Calculated properties

Crystal & Symmetry & Theory & Result \\
\hline
Ni4ZnGa & C2/m & r²SCAN & average volume per atom 11 Å3/atom \\
Y$_{2}$RhSi (yttrium rhodium silicide) & Amm2, no. 38 & r²SCAN & hyperbolic bandwidth 0.00 eV; avg. Im ε$_{inter}$ for λ from 800 to 2500 nm 39 \\
CePdSbH & P3m1, no. 156 & HSE06 & theoretical bandgap energy 0.0 eV \\
Cs$_{2}$ZnGe$_{2}$O$_{6}$ & C222$_{1}$, no. 20 & r²SCAN & E above hull 0.0 meV/atom; E$_{coh}$ 4.41 eV per atom; calculated density 4.95 g/cm^3 \\
Pd4AuIn3 & P4/mmm & r²SCAN & V$_{zz}$(Pd) -3.84 ×10²¹ V/m²; electric field gradient asymmetry η at the palladium nucleus 0.46; unsigned quadrupole coupling constant (QCC) of Pd 61.3 MHz; highest Pd NQR frequency 17.7 MHz \\
LaAgTeSe & P21/c & r2SCAN+rVV10 & bulk elastic modulus 57 GPa \\
intermetallic Ti$_{2}$FeAl$_{2}$ & I4$_{1}$/amd, no. 141 & r²SCAN & mean Bader charge on titanium atoms 1.14 e; mean Bader charge on iron atoms -2.78 e; mean Bader charge on aluminum atoms 0.25 e \\
BaEr$_{4}$Si$_{5}$O$_{17}$ & P2$_{1}$/m, no. 11 & r²SCAN & elastic modulus c$_{11}$ 203 GPa; elastic modulus c$_{12}$ 90.3 GPa; elastic modulus c$_{13}$ 94.5 GPa; elastic modulus c$_{22}$ 170 GPa; elastic modulus c$_{23}$ 76.3 GPa; elastic modulus c$_{33}$ 260 GPa \\